Calculations on Fe$_2$(CO)$_6$(S$_2$)(cr) (molecular crystal, space group P-1, Z = 2 in the primitive cell) with rev-vdW-DF2 yield a shortest intermolecular Fe-O contact of 3.88 Å.